Computed values

Al3CuAg2Mo2 (space group No. 99) by LDA => calculated band gap 0.00 eV
CTe2 (space group P42/mnm) by HSE06+D3 => calculated band gap 1.66 eV